Q: What does r2SCAN give for a Zn atom (bonded to 3 O; 3.58 Å from the defect) at interstitial H (charge -1; as a hydroxyl; nearest metals Zn at 2.4 Å, In at 2.7 Å, In at 2.8 Å, Zn at 2.9 Å and In at 2.9 Å) in underdense amorphous InGaZnO4 of density 4.75 g/cm³ (remark: such values missed their lab check; a learned potential made the glass; metals trap two of the electrons, and in HSE06 such forms are almost never as stable as charge +1; includes a lasting rearrangement of the glass)?
A: The ⁶⁷Zn C_Q is 53.6 MHz and the EFG asymmetry parameter η is 0.75.